Calculated properties

Calculations on monoclinic Sr2SnF8 [No. 12] with PBEsol yield a static dielectric constant of 6.8.
Calculations on monoclinic Li2ZnSnS2Se2 [No. 5] with PBEsol yield a static dielectric constant of 8.8.